Calculated properties

According to r²SCAN+rVV10, interstitial Li in MgHfSe3 (space group Fddd, No. 70) has a change in total magnetization of the cell upon insertion of one Li atom of 0.00 μB.